Simulation summary

We ran DD-r2SCAN on an O-site vacancy in HfO₂ (hafnium oxide) (Pca2₁, No. 29) (O site with 4 Hf ligands, mean bond length 2.18 Å, net spin moment 1 μB when the charge is -1 and 0 μB when it is -2) (remark: such values missed their lab check) and found that its relaxation energy (charge -1, from the geometry of charge -2) is 0.82 eV, its Huang Rhys factor (charge -1, from the geometry of charge -2) is 24, its effective phonon energy (charge -1, along the -1/-2 configuration coordinate) is 26 meV, its relaxation energy (charge -2, from the geometry of charge -1) is 0.75 eV, its Huang Rhys factor (charge -2, from the geometry of charge -1) is 21 and its effective phonon energy (charge -2, along the -1/-2 configuration coordinate) is 26 meV.